DFT results

| Compound | Space group | System | Method | Remark | Surface energy [J/m^2] | lab value |
|---|---|---|---|---|---|---|
| half-Heusler LiMgSb | F-43m, #216 | (331) surface plane | r2SCAN | - | 0.56 | - |
| orthorhombic indium aluminum nitride InAl2N3 | Cmc2_1, #36 | (010) surface plane | r2SCAN | - | 2.02 | - |
| orthorhombic Ho-Ni-Rh compound Ho4NiRh3 | Pmmm, #47 | (112) surface plane, NSP calculation | r2SCAN | - | 1.38 | - |
| cubic Cs3 S3 Sb1 | P2_13, #198 | (221) surface plane | r2SCAN+rVV10 | - | 0.31 | - |
| monoclinic C3 Cl3 N3 | C2/c, #15 | (001) surface plane | r2SCAN+D4 | - | 0.09 | - |
| tetragonal ordered MgSn0.5Ge0.5N2 | I-42m, #121 | (110) surface plane | r2SCAN | may be polar | 2.17 | - |
| AlSiCN | Pmm2 | (101) surface | r2SCAN+rVV10 | may be polar | 2.66 | - |
| brownmillerite Ca2Al2O5 | - | (110) surface plane | r2SCAN | - | 1.53 | - |
| β-Si3N4 | - | (10-10) surface plane | r2SCAN | may be polar | 2.83 | Si3N4 (phase not stated): mean surface energy 1.8 J/m² (clean powder surface) |
| Mg2Ni2H5 | P4/mmm | (001) surface, no spin | PBEsol | - | 1.08 | - |
| Mg4Rh3Ag | R-3m | (10-11) surface | r2SCAN | - | 1.66 | - |
| LiPrSb | Pnma | (101) surface | r2SCAN | - | 0.77 | - |